{"compound": "copper germanide", "space_group": "Pm-3m", "method": "PET-MAD-S 1.6 (machine-learned potential)", "speed of sound (longitudinal, polycrystalline) [km s⁻¹]": 4.416, "aggregate shear-wave velocity VS [km s⁻¹]": 2.109, "θD^el [K]": 305.2}